C₁₄H₈O₄ (P2₁/c) was studied in r²SCAN+rVV10, where its nearest neighbours (H–O) equals 1.00 Å, its nearest neighbours (C–H) equals 1.08 Å, its nearest neighbours (C–O) equals 1.24 Å and its nearest neighbours (C–C) equals 1.38 Å.